compound  space group  case  theory  normal displacement across the fault (positive for expansion) [Å]  electron potential-energy step across the fault, towards the cation face [eV]
beryllium telluride  F-43m, cubic  (111) intrinsic stacking fault  DFT-r2SCAN  0.042  -0.043